1. Be3 S1 Se3 Te2 Zn3 in P31m, no. 157: DFT-PBEsol density 4.971 g/cm³, mean distance to the nearest neighbour 2.298 Å, lattice constant a 6.704 Å, lattice constant c 6.413 Å, mean distance from Te to its 4 nearest neighbours 2.516 Å, mean distance from S to its 4 nearest neighbours 2.242 Å
2. Al4 O10 Ti1 Zr1 in Amm2, no. 38: DFT-r2SCAN density 3.969 g/cm³, mean distance to the nearest neighbour 1.865 Å, lattice constant a 9.995 Å, lattice constant b 3.607 Å, lattice constant c 9.447 Å, mean distance from Ti to its 6 nearest neighbours 1.980 Å
3. Co2SiO4 in Fd-3m: DFT-PBE density 5.133 g/cm³, mean distance to the nearest neighbour 1.787 Å, lattice constant a 8.160 Å, mean distance from Si to its 4 nearest neighbours 1.661 Å [expt.: density = 5.173 g/cm³ (γ (spinel), 296 K, X-ray diffraction), a = 8.139 Å (γ (spinel), 296 K, X-ray diffraction)]
4. Ni2RhTe4 in C2/m: DFT-PBEsol density 8.556 g/cm³, mean distance to the nearest neighbour 2.575 Å, lattice constant a 12.46 Å, lattice constant b 3.978 Å, lattice constant c 6.636 Å, β of the conventional cell 120.4 °